First-principles data

Crystal & Space group & Case & expt. & Method & Remark & Result \\
\hline
cubic VC & - & - & - & DFT-LDA & - & density of states within about 0.4 eV of the Fermi level 0.543 states/eV per atom \\
Sb$_4$Sn$_3$Ge$_5$ & P2, no. 3 & - & - & GGA-PBEsol & - & density of states within about 0.4 eV of the Fermi level 0.456 states/eV per atom \\
CoSn$_2$ & I4/mcm, no. 140 & - & - & GGA-PBEsol & - & density of states within about 0.4 eV of the Fermi level 0.537 states/eV per atom \\
Ni2MnIn & Fm-3m & neutral Mn-on-Ni antisite, 32-atom cell & - & GGA-PBE & - & density of states within about 0.4 eV of the Fermi level 0.736 states/eV per atom; spin polarisation near the Fermi level -36.40 %; net spin moment of the cell 36.96 μB; largest spin moment on one atom 3.581 μB \\
Al$_4$P$_3$Sb & R3m, no. 160 & Fe dopant on an Al site (site 4 of 4), 1 in 16 & - & optB88-vdW & - & density of states within about 0.4 eV of the Fermi level 0.163 states/eV per atom; spin polarisation near the Fermi level -35.86 %; net spin moment of the cell 4.102 μB; largest spin moment on one atom 3.094 μB \\
Ca$_2$Ni$_6$P$_5$ & I4/mmm, no. 139 & As dopant on a P site (site 1 of 3), 10% As & - & PW91 & - & density of states within about 0.4 eV of the Fermi level 0.557 states/eV per atom \\
NbWS$_2$Se$_2$ & P-6m2, no. 187 & - & - & DFT-LDA & - & density of states within about 0.4 eV of the Fermi level 0.403 states/eV per atom \\
Hf$_2$ZrTi$_2$N$_5$ & R3m, no. 160 & Ta dopant on a Zr site, 1 in 4 & - & r2SCAN meta-GGA & - & density of states within about 0.4 eV of the Fermi level 0.327 states/eV per atom \\
Ge$_5$Si$_2$C & P3m1, no. 156 & neutral C vacancy, 32-atom cell & - & LAK & - & density of states within about 0.4 eV of the Fermi level 0.146 states/eV per atom \\
Ti3Nb3Al2C4 & P3m1 & Sc substituting for Ti (site 2 of 3), 16.7% Sc & - & r2SCAN meta-GGA & - & density of states within about 0.4 eV of the Fermi level 0.302 states/eV per atom \\
fcc Mg & - & - & - & GGA-PBE & doubtful: the k-mesh, or the interpolation on it, may be too coarse & density of states within about 0.4 eV of the Fermi level 0.437 states/eV per atom \\
MgBe4Au3 & R3 & neutral Au vacancy, 32-atom cell & - & r2SCAN meta-GGA & - & density of states within about 0.4 eV of the Fermi level 0.210 states/eV per atom \\
TaVN$_2$ & P-6, no. 174 & - & - & DFT-LDA & - & density of states within about 0.4 eV of the Fermi level 0.239 states/eV per atom \\
TaRuCo2 & P4/mmm & - & - & r2SCAN meta-GGA & - & density of states within about 0.4 eV of the Fermi level 0.928 states/eV per atom \\
YIn$_3$N$_4$ & Pm-3m, no. 221 & Ge dopant on a N site (next to 6 In), 1 in 16 & - & r2SCAN meta-GGA & - & density of states within about 0.4 eV of the Fermi level 0.204 states/eV per atom \\
Fe & I4/mmm, no. 139 & - & Fe (fcc, Fm-3m): ordered moment 0.7 μB (for Fe, metastable fcc phase) & RPBE & - & density of states within about 0.4 eV of the Fermi level 1.230 states/eV per atom; largest spin moment on one atom 1.597 μB \\